First-principles data

Compound  Symmetry  Case  Method  Remark  Ionization potential (IP) [eV]
KGeNO  Pca21  (100) surface, 14.4 Å film  GAM  -  4.55
BaVAsO6(11-20) surface  P312, No. 149  10.0-Å-thick slab  r2SCAN  doubtful: the cell isn't fully relaxed  7.67
InAlO3(1 0 0) surface  Pnma, No. 62  10.5-Å-thick slab  TASK  -  6.80
Cd2Zn3S4Se(1 0 0) surface  I-4m2, No. 119  3.9-Å-thick slab  HSE06  -  6.43